Computed values

Task: estimate the r2SCAN+rVV10 result for the etch step *RuO3 + *Cl → RuO3Cl(g) (the Ru is an adatom, and takes Cl from the terrace) on Ru(10-10) + 6.5 Cl nm⁻² (terrace) (0.92 nm² slab cell) (remark: not checked against measurements; r2SCAN+rVV10's magnetism here may be an artefact).
Answer: ΔE to the adsorbed final state, prior to desorption -0.62 eV and reaction energy to the adsorbed product in its lowest form found -0.89 eV

Q: What does r2SCAN+rVV10 give for SrZrO3 perovskite with 2 Na on Sr sites and 1 oxygen vacancy per 8 f.u. (most stable of the arrangements considered, mechanically free, symmetry Pm, pseudocubic a, b, c from shortest to longest) (remark: not checked against measurements; the cell is polar, so this may be a frozen ferroelectric's response; includes local shifts around the defects)?
A: The ionic polarisation using formal charges is 5.9 μC cm⁻².

Q: What does TASK on r2SCAN+rVV10 geometries give for the short-circuited TaN(111)/wz-Al0.86Sc0.14N(0001)/TaN(111) heterostructure with each electrode terminated by its Ta plane (monodomain ordered-alloy ferroelectric (zigzag minority-cation chains) 8 cation layers thick, B1 TaN constrained to its in-plane lattice, abrupt interfaces) (remark: the same calculation in HSE06 missed its lab check; an electrode reconstructed)?
A: The n-type Schottky barrier with polarisation pointing away from the interface is 2.11 eV, the n-type Schottky barrier with polarisation pointing towards the interface is 2.29 eV, the p-type SBH (polarization away from the interface) is 2.41 eV and the hole barrier Φh at the interface with positive bound polarization charge is 2.23 eV.

Q: What does DD-PBE0 on HSE06 geometries give for the C_O–Ta_Zr complex in monoclinic zirconia (P2_1/c, monoclinic) (charge 0, spin 1/2, on the O site with 4 Zr at a mean 2.21 Å, about C1 symmetry, nucleus: Zr with 6 O at 2.04 to 2.29 Å and 1 C at 2.35 Å, 2.35 Å from the atom with the most spin) (remark: this charge is never the stable one)?
A: The integrated spin magnetization in the atom's Voronoi volume is 0.078 electrons.

Task: estimate the hybrid DFT (HSE06) result for the Li_Mg–Na_Mg complex in magnesium oxide (charge 0, spin 1, about C2v symmetry, nucleus: Na with 6 O at 2.20 to 2.27 Å, part of the defect, 2.27 Å from the atom with the most spin) (remark: HSE06, which gave the structure, may spread the hole too far; the isotropic part lacks core polarization).
Answer: A(²³Na) principal component of smallest magnitude -2.11 MHz, principal ²³Na hyperfine coupling constant (intermediate in magnitude) -3.18 MHz and principal ²³Na hyperfine coupling constant (largest in magnitude) -5.84 MHz

Q: What does hybrid DFT (HSE06) give for Ga on Sn's site next to Sb on Sn's site in rutile SnO2 (P42/mnm) (in its lowest form at each charge) (remark: the supercell may bias an open shell's anisotropy; not checked against measurements)?
A: The formation energy shift per percent of tensile biaxial (001) strain, q = +1, at EF = EV is 74 meV/% and the ∂E_form/∂ε for [100] uniaxial loading with free lateral relaxation, tensile strain positive, charge +1, Fermi energy at the VBM is 15 meV/%.

Task: estimate the hybrid DFT (HSE06) result for substitutional O on an As site near the Al2O3/In0.5Ga0.5As(001) interface with As-terminated In0.5Ga0.5As (d = 4.4 Å from interface 1 on the In0.5Ga0.5As side, upper In0.5Ga0.5As (001) face with As termination contacting Al2O3, 2×Ga + 2×In coordination) (remark: one site in one model; one charge is only metastable; this method missed its lab check; includes rebonding).
Answer: vertical transition level relative to the valence band maximum of In0.5Ga0.5As, q = 0 → +1 0.16 eV, Franck-Condon relaxation energy in charge state +1 after the vertical transition from 0 0.52 eV and configuration-coordinate difference ΔQ between the +1 and 0 charge states 6.5 amu^½ Å

Q: What does ωB97M-V//ωB97X-D3(BJ) give for the gas-phase protolysis Ni(dmap)2 + N2H4 → Ni(NH2NH)(dmap) + Hdmap (Hdmap: 1-dimethylamino-2-propanol, dmap: 1-dimethylamino-2-propoxide) (remark: this method missed its lab check on activation energies; the saddle lies below the separated products; spin-contaminated; part of the path wasn't followed, so the barrier may be higher)?
A: The ΔH‡(298 K) relative to separated reactants on the singlet surface is 60.7 kJ mol⁻¹.

Task: estimate the B3LYP-D4/C-PCM result for the first transition structure for hydrolytic scission of the Si-Ge bond of Si(GeH3)(OH)F-GeH3, a molecular model of SiGe, in water (3 further explicit waters, in pure water, associative path; at this point: Si-O forms and 2 H transfers).
Answer: Si–Ge distance to the leaving group 2.409 Å, imaginary frequency magnitude 364 cm^-1, internuclear distance of the nascent Si–O bond 1.791 Å and angle θ between the incipient bond and the bond to the leaving group (LG) 91 °

Q: What does HSE06 ΔSCF on r2SCAN+rVV10 geometries give for an N atom (in a molecule with no bond to the surface; bonded to H, N and C; donating an H bond to N) of intact adsorbed benzotriazole on β-Si3N4 (0001) with surface densities of 6.0 nm⁻² for NH2 and 6.0 nm⁻² for NH (coverage = 0.67/nm2) (remark: not checked against measurements)?
A: The core-level N 1s binding-energy shift (relative to N bonded to H, C and N in gaseous benzotriazole) is -2.24 eV.

Task: estimate the HSE06-D3(BJ)//r2SCAN+rVV10 result for the etch step H(g) → H (on the site's own Si), with the surface's Si-Si parted (the first reaction of H• near the Si-Si back bond of (*Si)(*SiF)SiF2; once the site has reacted with 1 F2) on F/Si(110) at a coverage of one F on every top-layer Si atom (A_cell = 1.25 nm²) (remark: not checked against measurements).
Answer: ΔE (separated reactants → product) -1.26 eV

Task: estimate the HSE06 on r2SCAN geometries result for an O atom (bonded to 2 In and 2 Zn; 3.25 Å from the defect) at an O vacancy (charge +2; the missing O was bonded to 1 In and 2 Zn; nearest metals Zn at 2.0 Å, In at 2.1 Å, Zn at 2.4 Å, Zn at 3.4 Å and Zn at 3.4 Å) in amorphous In-Zn-O with In:Zn = 1:1 (remark: such values missed their lab check; a learned potential made the glass; includes a lasting rearrangement of the glass).
Answer: ¹⁷O quadrupole coupling C_Q (eQV_zz/h) 0.74 MHz